Computed values

Ta3Mo(PO4)6 (space group R3, No. 146) by r²SCAN+U → K/G 1.48, compressional wave velocity 5.38 km s⁻¹, transverse sound velocity 3.21 km s⁻¹, average sound velocity 3.55 km s⁻¹, Debye characteristic temperature 436 K, minimum lattice contribution to the thermal conductivity 1.1 W m⁻¹ K⁻¹
Ba6Sr3Mg (space group P21/m, No. 11) by r²SCAN (remark: metallic, and in good metals electrons carry most of the heat) → K/G 1.76, compressional wave velocity 2.35 km s⁻¹, transverse sound velocity 1.34 km s⁻¹, average sound velocity 1.49 km s⁻¹, Debye characteristic temperature 115 K, minimum lattice contribution to the thermal conductivity 0.19 W m⁻¹ K⁻¹
Ti3Fe2Ga3 (space group P-62m, No. 189) by r²SCAN (remark: metallic, and in good metals electrons carry most of the heat) → K/G 1.65, compressional wave velocity 5.68 km s⁻¹, transverse sound velocity 3.29 km s⁻¹, average sound velocity 3.65 km s⁻¹, Debye characteristic temperature 444 K, minimum lattice contribution to the thermal conductivity 1.1 W m⁻¹ K⁻¹
Mg4PtSn (space group C2/c, No. 15) by r²SCAN (remark: metallic, and in good metals electrons carry most of the heat) → K/G 2.59, compressional wave velocity 3.36 km s⁻¹, transverse sound velocity 1.70 km s⁻¹, average sound velocity 1.90 km s⁻¹, Debye characteristic temperature 202 K, minimum lattice contribution to the thermal conductivity 0.48 W m⁻¹ K⁻¹
AgAuSb (space group F-43m) by r²SCAN (remark: metallic, and in good metals electrons carry most of the heat) → K/G 9.40, compressional wave velocity 3.12 km s⁻¹, transverse sound velocity 0.95 km s⁻¹, average sound velocity 1.09 km s⁻¹, Debye characteristic temperature 114 K, minimum lattice contribution to the thermal conductivity 0.35 W m⁻¹ K⁻¹
Mg3CrRh4 (space group P4/mmm) by r²SCAN (remark: metallic, and in good metals electrons carry most of the heat) → K/G 1.96, compressional wave velocity 5.55 km s⁻¹, transverse sound velocity 3.06 km s⁻¹, average sound velocity 3.41 km s⁻¹, Debye characteristic temperature 417 K, minimum lattice contribution to the thermal conductivity 1.1 W m⁻¹ K⁻¹
Sc3NiPt2Sn3 (space group P-62m, No. 189) by r²SCAN (remark: metallic, and in good metals electrons carry most of the heat) → K/G 1.97, compressional wave velocity 4.78 km s⁻¹, transverse sound velocity 2.63 km s⁻¹, average sound velocity 2.93 km s⁻¹, Debye characteristic temperature 329 K, minimum lattice contribution to the thermal conductivity 0.79 W m⁻¹ K⁻¹
Sc5NiRh4 (space group P4/mmm, No. 123) by r²SCAN (remark: metallic, and in good metals electrons carry most of the heat) → K/G 2.63, compressional wave velocity 5.52 km s⁻¹, transverse sound velocity 2.77 km s⁻¹, average sound velocity 3.11 km s⁻¹, Debye characteristic temperature 365 K, minimum lattice contribution to the thermal conductivity 0.95 W m⁻¹ K⁻¹
SrAgAu2Zn (space group I-4m2, No. 119) by r²SCAN (remark: metallic, and in good metals electrons carry most of the heat) → K/G 6.10, compressional wave velocity 2.96 km s⁻¹, transverse sound velocity 1.08 km s⁻¹, average sound velocity 1.23 km s⁻¹, Debye characteristic temperature 130 K, minimum lattice contribution to the thermal conductivity 0.36 W m⁻¹ K⁻¹
Zr3GeSi (space group Cmmm, No. 65) by r²SCAN (remark: metallic, and in good metals electrons carry most of the heat) → K/G 1.50, compressional wave velocity 6.24 km s⁻¹, transverse sound velocity 3.71 km s⁻¹, average sound velocity 4.11 km s⁻¹, Debye characteristic temperature 458 K, minimum lattice contribution to the thermal conductivity 1.1 W m⁻¹ K⁻¹
La2CuInSe5 (space group Cmc21, No. 36) by r²SCAN → K/G 2.34, compressional wave velocity 4.15 km s⁻¹, transverse sound velocity 2.17 km s⁻¹, average sound velocity 2.42 km s⁻¹, Debye characteristic temperature 249 K, minimum lattice contribution to the thermal conductivity 0.56 W m⁻¹ K⁻¹
ScMg2HfPd4 (space group R-3m) by r²SCAN (remark: metallic, and in good metals electrons carry most of the heat) → K/G 3.43, compressional wave velocity 4.46 km s⁻¹, transverse sound velocity 2.05 km s⁻¹, average sound velocity 2.30 km s⁻¹, Debye characteristic temperature 267 K, minimum lattice contribution to the thermal conductivity 0.72 W m⁻¹ K⁻¹
Ti3Cu2Ga (space group P4/mmm, No. 123) by r²SCAN (remark: metallic, and in good metals electrons carry most of the heat) → K/G 2.10, compressional wave velocity 5.77 km s⁻¹, transverse sound velocity 3.11 km s⁻¹, average sound velocity 3.47 km s⁻¹, Debye characteristic temperature 422 K, minimum lattice contribution to the thermal conductivity 1.1 W m⁻¹ K⁻¹
LiBa3Ru2O9 (space group Cmcm) by r²SCAN → K/G 2.06, compressional wave velocity 4.94 km s⁻¹, transverse sound velocity 2.69 km s⁻¹, average sound velocity 3.00 km s⁻¹, Debye characteristic temperature 373 K, minimum lattice contribution to the thermal conductivity 1.0 W m⁻¹ K⁻¹
Gd2CF2 (space group P-3m1, No. 164) by r²SCAN → K/G 1.76, compressional wave velocity 5.17 km s⁻¹, transverse sound velocity 2.94 km s⁻¹, average sound velocity 3.26 km s⁻¹, Debye characteristic temperature 390 K, minimum lattice contribution to the thermal conductivity 0.99 W m⁻¹ K⁻¹
SrFe2Ge2 (space group C2/m) by r²SCAN (remark: metallic, and in good metals electrons carry most of the heat) → K/G 1.42, compressional wave velocity 4.63 km s⁻¹, transverse sound velocity 2.79 km s⁻¹, average sound velocity 3.08 km s⁻¹, Debye characteristic temperature 346 K, minimum lattice contribution to the thermal conductivity 0.81 W m⁻¹ K⁻¹